Calculated properties

Formula, Symmetry, Case, Theory, Result
YIr₂, "P6₃/mmc, no. 194", "Ta incorporated on the Y sublattice (Ta_Y), Ta doping level: 25%", DFT (r2SCAN), electronic density of states near the Fermi level (within about 0.4 eV) 0.644 states/eV per atom
Sn₅CdTeSe₅, "Cm, no. 8", -, DFT (r2SCAN), effective mass of electrons 0.20 m0